First-principles data

We ran transition-state theory on r2SCAN+rVV10 on tricarbonyl(trimethylenemethane)ruthenium adsorbed on a full inhibitor layer of benzaldehyde (bound by benzaldehyde → C7H5O* + ½ H2; 2.5 per nm²), less one molecule per cell, on clean Ru(0001) surface (1.57 nm² cell) (remark: not checked against measurements; it binds more strongly between the inhibitors; with estimated vibrations) and found that its Arrhenius activation energy of molecular desorption (250 °C) is 0.70 eV, its log10 of the prefactor of molecular desorption in s⁻¹ (250 °C) is 17.6, its log10 of the rate constant of molecular desorption in s⁻¹ (150 °C) is 9.2, its log10 of the rate constant of molecular desorption in s⁻¹ (250 °C) is 10.9 and its log10 of the rate constant of molecular desorption in s⁻¹ (350 °C) is 11.9.
When bis(cyclopentadienyl)cobalt adsorbed on a full inhibitor layer of (dimethylamino)trimethylsilane (bound by SiMe3(NMe2) + H* → SiC3H9* + C2H7N; 0.7 per nm²) on methylated amorphous SiO2 with 2.8 Si-CH3/nm² and 1.4 OH/nm² (model of SiOCH) (1.45 nm² cell) is calculated with transition-state theory on HSE06-D3(BJ)//r2SCAN+rVV10 (remark: not checked against measurements; one patch of a glass that a learned potential made; the slab may have a lower form; with estimated vibrations), the Arrhenius activation energy of molecular desorption (250 °C) is 0.56 eV, the log10 of the rate constant of molecular desorption in s⁻¹ (150 °C) is 9.5, the log10 of the rate constant of molecular desorption in s⁻¹ (250 °C) is 10.8 and the log10 of the rate constant of molecular desorption in s⁻¹ (350 °C) is 11.6.
We ran transition-state theory on optB88-vdW//r2SCAN+rVV10 on (cyclopentadienyl)tris(dimethylamido)hafnium adsorbed on a full inhibitor layer of methanesulfonic acid (bound by MeSO3H → CH3SO3* + ½ H2; 6.1 per nm²) on bare W(110) (1.48 nm² cell) (remark: not checked against measurements; with estimated vibrations) and found that its Arrhenius activation energy of molecular desorption (250 °C) is 0.90 eV, its log10 of the rate constant of molecular desorption in s⁻¹ (150 °C) is 8.3, its log10 of the rate constant of molecular desorption in s⁻¹ (250 °C) is 10.4 and its log10 of the rate constant of molecular desorption in s⁻¹ (350 °C) is 11.8.
We ran transition-state theory on rev-vdW-DF2//r2SCAN+rVV10 on HfCl4 adsorbed on a full inhibitor layer of 2,2,6,6-tetramethyl-3,5-heptanedione (enol) (bound by Hthd + OH* → C11H19O2* + H2O; 1.7 per nm²), less one molecule per cell, on a-HfO2 with an OH site density of 6.7 sites/nm² (1.19 nm² cell) (remark: not checked against measurements; one patch of a glass that a learned potential made; with estimated vibrations) and found that its Arrhenius activation energy of molecular desorption (250 °C) is 2.16 eV, its log10 of the rate constant of molecular desorption in s⁻¹ (150 °C) is -7.5, its log10 of the rate constant of molecular desorption in s⁻¹ (250 °C) is -2.6 and its log10 of the rate constant of molecular desorption in s⁻¹ (350 °C) is 0.8.
When MoO2Cl2 adsorbed on a full inhibitor layer of 3-hexyne (bound by hexyne + H* → C6H11*; 2.7 per nm²), less one molecule per cell, on Mo native oxide, modeled as a-MoO3 with 4.1 OH/nm² (1.46 nm² cell) is calculated with transition-state theory on optB88-vdW//r2SCAN+rVV10 (remark: not checked against measurements; one patch of a glass that a learned potential made; with estimated vibrations), the Arrhenius activation energy of molecular desorption (400 °C) is 0.74 eV, the log10 of the rate constant of molecular desorption in s⁻¹ (250 °C) is 11.0 and the log10 of the rate constant of molecular desorption in s⁻¹ (400 °C) is 12.6.
When MoCl5 adsorbed on a full inhibitor layer of bis(dimethylamino)dimethylsilane (bound by SiMe2(NMe2)2 + H* → SiC4H12N* + C2H7N; 2.0 per nm²), less one molecule per cell, on a-TiO2 with an OH site density of 4.1 sites/nm² (1.46 nm² cell) is calculated with transition-state theory on r2SCAN+rVV10 (remark: not checked against measurements; one patch of a glass that a learned potential made; with estimated vibrations), the Arrhenius activation energy of molecular desorption (400 °C) is 1.53 eV, the log10 of the prefactor of molecular desorption in s⁻¹ (400 °C) is 17.7, the log10 of the rate constant of molecular desorption in s⁻¹ (250 °C) is 2.9, the log10 of the rate constant of molecular desorption in s⁻¹ (400 °C) is 6.2 and the log10 of the rate constant of molecular desorption in s⁻¹ (550 °C) is 8.3.
We ran transition-state theory on rev-vdW-DF2//r2SCAN+rVV10 on bis(tert-butylimido)bis(dimethylamido)molybdenum adsorbed on OH- and NH-terminated β-Si3N4(0001) (6.0 OH/nm², 6.0 NH/nm²) (1.50 nm² cell) (remark: not checked against measurements; the slab has a lower form) and found that its Arrhenius activation energy of molecular desorption (250 °C) is 0.90 eV, its log10 of the rate constant of molecular desorption in s⁻¹ (150 °C) is 9.5, its log10 of the rate constant of molecular desorption in s⁻¹ (250 °C) is 11.6 and its log10 of the rate constant of molecular desorption in s⁻¹ (350 °C) is 13.0.
When MoCl5 adsorbed on a full inhibitor layer of hexafluoroacetylacetone (enol) (bound by Hhfac → C5HO2F6* + ½ H2; 2.8 per nm²), less one molecule per cell, on bare TiN(100) (1.78 nm² cell) is calculated with transition-state theory on rev-vdW-DF2//r2SCAN+rVV10 (remark: not checked against measurements; its electronic state is in doubt; with estimated vibrations), the Arrhenius activation energy of molecular desorption (400 °C) is 3.75 eV, the log10 of the rate constant of molecular desorption in s⁻¹ (250 °C) is -16.9, the log10 of the rate constant of molecular desorption in s⁻¹ (400 °C) is -8.8 and the log10 of the rate constant of molecular desorption in s⁻¹ (550 °C) is -3.7.
We ran transition-state theory on optB88-vdW//r2SCAN+rVV10 on MoCl5 adsorbed on a full inhibitor layer of acetic acid (bound by AcOH → C2H3O2* + ½ H2; 6.7 per nm²), less one molecule per cell, on clean Cu(111) surface (1.48 nm² cell) (remark: not checked against measurements; it binds more strongly between the inhibitors; the adsorbed precursor is ionized, so this holds only at about one per cell; with estimated vibrations) and found that its Arrhenius activation energy of molecular desorption (400 °C) is 1.21 eV, its log10 of the rate constant of molecular desorption in s⁻¹ (250 °C) is 5.2, its log10 of the rate constant of molecular desorption in s⁻¹ (400 °C) is 7.8 and its log10 of the rate constant of molecular desorption in s⁻¹ (550 °C) is 9.4.
When MoO2Cl2 adsorbed on a full inhibitor layer of CF3COOH (bound by CF3COOH + OH* → C2O2F3* + H2O; 3.6 per nm²) on a-Al2O3 with an OH site density of 7.2 sites/nm² (1.11 nm² cell) is calculated with transition-state theory on HSE06-D3(BJ)//r2SCAN+rVV10 (remark: not checked against measurements; one patch of a glass that a learned potential made; the slab has a lower form; with estimated vibrations), the Arrhenius activation energy of molecular desorption (400 °C) is 0.69 eV, the log10 of the rate constant of molecular desorption in s⁻¹ (250 °C) is 11.1 and the log10 of the rate constant of molecular desorption in s⁻¹ (400 °C) is 12.6.
We ran transition-state theory on rev-vdW-DF2//r2SCAN+rVV10 on MoCl5 adsorbed on a full inhibitor layer of (dimethylamino)trimethylsilane (bound by SiMe3(NMe2) → SiC5H14N* + ½ H2; 2.0 per nm²), less one molecule per cell, on clean Mo(110) surface (1.54 nm² cell) (remark: not checked against measurements; with estimated vibrations) and found that its Arrhenius activation energy of molecular desorption (400 °C) is 6.61 eV, its log10 of the rate constant of molecular desorption in s⁻¹ (250 °C) is -45.7, its log10 of the rate constant of molecular desorption in s⁻¹ (400 °C) is -31.4 and its log10 of the rate constant of molecular desorption in s⁻¹ (550 °C) is -22.4.